Computed values

According to LDA (VWN), ZrRu4Si3 (P4/mmm) (on the lattice of ZrRu4Al3) has a density of states within about 0.2 eV of the Fermi level of 0.239 states/eV per atom.